Si vacancy with added H near the interface of SiO2 on Si0.75Ge0.25(001) strained to Si, at a depth of 0.9 Å in the Si0.75Ge0.25 from interface 1; r2SCAN meta-GGA (remark: one site in one model; shallow levels aren't counted; the passivant doesn't stay bonded at the defect; the defect moves or rebonds away from this site; includes a wider rearrangement of the stack); equilibrium trap charge state with the Fermi level at Ev of Si0.75Ge0.25 0.00 e; stable charge q at the Si0.75Ge0.25 conduction-band edge Fermi level position -1 e